DFT results

## tetragonal Cu$_{8}$Zn (I4/mmm)
r²SCAN results
nearest neighbours (Cu–Cu): 2.52 Å
nearest neighbours (Cu–Zn): 2.55 Å

## tetragonal Ta$_{5}$Rh$_{4}$Pd (P4/mmm)
r²SCAN results
nearest neighbours (Ta–Rh): 2.77 Å
nearest neighbours (Pd–Pd): 2.84 Å

## trigonal BaPtTaO$_{6}$ (P312)
r²SCAN results
nearest neighbours (Pt–O): 1.99 Å
nearest neighbours (Ta–O): 1.99 Å
nearest neighbours (Ba–O): 2.70 Å

## CuPdPuO6 (P-1)
r2SCAN+U results
nearest neighbours (Pu–O): 1.93 Å
nearest neighbours (Cu–O): 1.96 Å
nearest neighbours (Pd–O): 1.98 Å

## cubic MgRh$_{2}$Si (Fm$\bar{3}$m)
r²SCAN results
nearest neighbours (Mg–Rh): 2.58 Å
nearest neighbours (Rh–Si): 2.58 Å

## orthorhombic Eu$_{2}$RhCuIn$_{4}$ (Amm2)
r²SCAN results
nearest neighbours (Cu–In): 2.70 Å
nearest neighbours (Rh–In): 2.77 Å
nearest neighbours (Eu–Rh): 2.94 Å
nearest neighbours (Eu–Cu): 3.03 Å

## tetragonal Tb$_{2}$Hf$_{2}$O$_{5}$S$_{2}$ (I4/mmm)
r²SCAN results
nearest neighbours (Hf–O): 1.94 Å
nearest neighbours (Tb–O): 2.49 Å
nearest neighbours (Tb–S): 2.86 Å

## orthorhombic V$_{5}$Cr (Cmmm)
r²SCAN results
nearest neighbours (V–Cr): 2.49 Å
nearest neighbours (V–V): 2.51 Å